Simulation summary

compound & symmetry & case & method & remark & result \\
\hline
triclinic PbPt$_{2}$O$_{4}$ & P$\bar{1}$ & (001) facet, outermost layer Pb, subsurface O & r2SCAN & - & work function 5.41 eV \\
Ba2La(CO3)3F & P21/m & (013) surface, ending in F over 4 O, from the bulk band edges & HSE06 & - & IP 7.17 eV \\
monoclinic ordered Sc$_{2}$Te$_{0.5}$Se$_{0.5}$ & P2$_{1}$/m & (10$\bar{1}$) facet, outermost layer Te, subsurface Sc & r2SCAN & - & change in distance of the outermost Te atoms from the slab midplane on relaxation 0.06 Å \\
C6H4N4O3Zn & P21/c & Cl on O's site, site 4e at 0.29 0.55 0.7 & r²SCAN+rVV10 with HSE06 band edges & - & ε(1+/0) − E$_{v}$ 1.31 eV; E$_{c}$ − ε(1+/0) 2.91 eV; ε(0/1−) − E$_{v}$ 1.77 eV; E$_{c}$ − ε(0/1−) 2.45 eV \\
orthorhombic BaAgP$_{3}$O$_{9}$ & P2$_{1}$2$_{1}$2$_{1}$ & nitrogen replacing oxygen (NO), Wyck. 4a, frac. coords. 0.08 0.4 0.77 & r²SCAN with HSE06 band edges & further charges may be stable & E$_{ZPL}$ (electron capture, initial charge 0) 3.07 eV; E$_{rel}$ (e⁻ capture at q = 0) 1.33 eV; mean phonon energy ħω for electron capture at q = 0 68 meV; configuration-coordinate crossing-point barrier for electron capture by the 0 charge state 0.57 eV; emission peak energy for radiative electron capture in charge state 0 1.74 eV; free-to-bound emission linewidth at room temperature (electron capture in charge state 0) 0.76 eV \\
rhombohedral LiScS$_{2}$ & R$\bar{3}$m & (10$\bar{1}$4) facet, outermost layer LiScS$_{2}$, subsurface LiScS$_{2}$, from the bulk band edges & HSE06 & - & IP 5.98 eV \\
tetragonal Cu$_{3}$PSe$_{4}$ & I$\bar{4}$2m & copper-site vacancy (VCu), Wyck. 2a, frac. coords. 0 0 0 & HSE06 & - & ε(0/1−) − E$_{v}$ 0.03 eV; E$_{c}$ − ε(0/1−) 0.92 eV \\
NbBS & R-3m & (0001) surface, ending in S over Nb & r²SCAN+rVV10 & - & surface formation energy 0.21 J m-2 \\
tetragonal La$_{3}$Ni$_{2}$As$_{2}$N$_{3}$ & I4/mmm & (112) facet, outermost layer As, subsurface LaN & r2SCAN & - & scalar surface stress ½ Tr f (positive if tensile) 0.9 N/m \\
orthorhombic Mn$_{2}$Co$_{3}$Al & Cmmm & neutral manganese-site vacancy (VMn), under manganese-rich conditions & r2SCAN & ends as Co on Mn's site beside a vacancy of Co & defect formation energy without geometry optimisation 3.98 eV; ΔM$_{tot}$ 3.2 Bohr magnetons \\
Zn2Fe(PO4)2·4H2O & P21/c & (10-1) surface, ending in H over half a plane of H and H, from the bulk band edges & r²SCAN+U & - & IP 5.62 eV \\
monoclinic YBiSe$_{3}$ & P2$_{1}$/m & promethium replacing bismuth (PmBi), in the growth environment that most promotes this defect & r²SCAN+rVV10 with HSE06 band edges & - & defect formation enthalpy with the Fermi energy at midgap 0.12 eV \\